First-principles data

Crystal	Space group	System	Method	Remark	Result
monoclinic HfO2	P21/c	interstitial H next to interstitial O, charge +1, at a 3-fold site of O, C1 symmetry, local vibrational mode: the 4th highest of 4, a bend or wag of H across its bond to O	DFT-r2SCAN	may lie within the host's longitudinal optical band	¹⁶O → ¹⁸O isotope shift of the harmonic frequency for an O atom 0.97 Å from the defect H atom -2.4 1/cm
wurtzite GaN	-	pair made of lithium at the gallium position and lithium at an interstitial site, charge -1, Cs symmetry, local vibrational mode: the 5th highest of 9 found about its light atoms, in a phonon gap	DFT-r2SCAN	its lab check passed, but had no case like this; further local modes may be missing	isotope shift of the harmonic wavenumber (⁶Li in place of ⁷Li at both of the defect's Li) 8.6 cm-1
c-Si	-	pair made of a substitutional bismuth dopant and fluorine at an interstitial site, charge 0, C3v symmetry, local vibrational mode: the only one, mainly a stretch of Si-F	DFT-r2SCAN	-	²⁸Si→³⁰Si isotope shift of the harmonic frequency for one Si atom 1.72 Å from the defect's F -6.5 1/cm
α-quartz SiO2	P3221	C on Si's site next to Mg on Si's site, charge -1, C1 symmetry, local vibrational mode: the highest of 2, mainly a stretch of O-C	DFT-r2SCAN	its lab check passed, but had no case like this	¹²C→¹³C isotope shift of the harmonic frequency for the defect's C atom -44.0 1/cm; ¹⁶O → ¹⁸O isotope shift of the harmonic frequency for an O atom 1.22 Å from the defect C atom -31.1 1/cm
4H-SiC	P63mc	F on C's site next to P on Si's site, 4H polytype, charge 0, C1 symmetry, local vibrational mode: the only one, mostly of atoms other than the defect's F and P, in a phonon gap	DFT-r2SCAN	its lab check passed, but had no case like this	¹²C→¹³C isotope shift of the harmonic frequency for one C atom 1.89 Å from the defect's P -19.1 1/cm
monoclinic ZrO₂	P2₁/c	pair made of aluminum at the zirconium position and hydrogen at an interstitial site, charge -2, C1 symmetry, local vibrational mode: the highest of 3	DFT-r2SCAN	-	H→D isotope shift of the defect's harmonic vibrational frequency -420.0 1/cm; harmonic isotopic frequency ratio ω_H/ω_D (D substituted for the H atom of the defect) 1.394
beta-Si₃N₄	P6₃/m	pair made of hafnium at the silicon position and a silicon-on-nitrogen antisite, charge +3, Cs symmetry, local vibrational mode: the highest of 3 found about its light atoms, mainly a stretch of N-Si	DFT-r2SCAN	further local modes may be missing; may lie within the host's longitudinal optical band	²⁸Si→³⁰Si isotope shift of the harmonic frequency for the defect's Si atom -4.5 1/cm